First-principles data

## HfO2 (space group Pca21), +2% uniaxial strain along [100]
GW (G₀W₀@PBE) results
computed bandgap: 6.04 eV
lab value: unstrained HfO2 (phase not stated): band gap 5.5 eV (bulk)

## Cs2SnF6 (space group Fm-3m)
GGA-PBEsol results
static dielectric constant κ: 7.2

## CSi$_7$ (space group Amm2, no. 38)
GGA-PBEsol results
cell length a: 3.634 Å
unit-cell parameter b: 7.365 Å
c-axis lattice parameter: 10.37 Å
crystal density: 2.496 g/cm3
mean nearest-neighbour (NN) spacing: 2.141 Å
minimum distance from C to its nearest neighbors: 1.987 Å

## BiGaTe$_3$, two-dimensional crystal
HSE03 results
computed min. direct gap: 0.931 eV

## InK$_2$Tl (space group F$\bar{4}$3m, no. 216)
GGA-PBE results
average volume per atom: 34.4 Å³ per atom

## BaO$_6$RuSrTi (space group P4/nmm, no. 129)
LDA results
net spin moment: 0.04 μB/atom

## GeSe, sheet
HSE06@PBE results
computed bandgap: 1.25 eV

## ordered In$_{0.75}$Al$_{0.25}$P (space group Cm, no. 8)
GGA-PBEsol results
average electron effective mass: 0.09 m₀

## ordered In$_{0.5}$Ga$_{0.5}$S (space group P$\bar{6}$m2, no. 187)
HSE results
computed bandgap: 1.95 eV

## SSeZr, two-dimensional crystal, -1.5% biaxial strain in its plane
GLLB-SC results
average electron effective mass: 0.45 m₀

## ordered Ca$_{0.5}$Ba$_{0.5}$ZrO$_3$ (space group P4mm, no. 99)
GGA-PBE results
E$_{form}$: -3.23 eV/atom

## CoF$_4$Mg (space group Cmmm, no. 65)
mBJ results
net spin moment: 0.50 μB/atom

## NaSr2OsS6 (space group Fm-3m)
GGA-PBE results
electronic density of states near the Fermi level (within about 0.2 eV): 0.981 states/eV per atom

## AlGaAsP (space group Pmm2), +2.4% biaxial strain in the (010) plane
GFN1-xTB (tight binding) results
average volume per atom: 22.9 Å³ per atom

## ThZn$_2$ (space group P6/mmm, no. 191), +3.6% shear strain between [1-100] and [11-20]
PET-MAD-S 1.6 (machine-learned potential) results
wavenumber of the lowest-lying optical phonon at the Brillouin zone centre (negative if imaginary): 97.93 1/cm

## Sc6InN7 (space group R-3m), at 4 GPa
GGA-PBEsol results
remark: doubtful: the gap is so narrow that the bands may be crossed or inverted
computed min. direct gap: 1.050 eV

## HfNbTi2O8 (space group #35)
LDA results
remark: doubtful
electronic density of states near the Fermi level (within about 0.4 eV): 0.369 states/eV per atom

## WMoO6 (space group Pmm2), -1.2% biaxial strain in the (001) plane
GGA-PBE results
mean biaxial stress (tension positive): -4.675 GPa

## ordered Sn$_{0.5}$Si$_2$Ge$_{1.5}$C (space group Cm, no. 8)
PET-OMat-S (machine-learned potential) results
average volume per atom: 17.3 Å³ per atom

## Ga$_2$InSb$_3$ (space group R3, no. 146)
GGA-PBEsol results
cell length a: 7.627 Å
c-axis lattice parameter: 21.80 Å
crystal density: 5.620 g/cm3
mean nearest-neighbour (NN) spacing: 2.674 Å

## O$_6$PbSr$_2$Ti (space group Amm2, no. 38)
GGA-PBE results
remark: doubtful
crystal density: 6.084 g/cm3
unit-cell parameter b: 5.896 Å
c-axis lattice parameter: 6.025 Å
average distance from the Pb site to its 6 nearest neighbors: 2.137 Å

## In3AlN4 (space group R3m), -3% biaxial strain in the (10-10) plane, other dimensions held
GGA-PBEsol results
mean nearest-neighbour (NN) spacing: 2.011 Å
minimum distance from N to its nearest neighbors: 1.830 Å
maximum distance from N to its first-shell neighbors: 2.134 Å

## ordered WS$_{0.5}$Se$_{1.5}$ (space group P3m1, no. 156), +1.5% uniaxial strain along [1-100]
rVV10 results
energy relative to the unstrained structure: 2.295 meV atom⁻¹
applied uniaxial stress (σ > 0 for tension): 2.560 GPa

## hexagonal dinickel silicide
SevenNet-0 (machine-learned potential) results
E$_{form}$: -0.51 eV/atom
lab value: Ni2Si (Pnma): formation enthalpy -33.5 kcal/mol, or -0.484 eV/atom (298 K, listed as formation energy)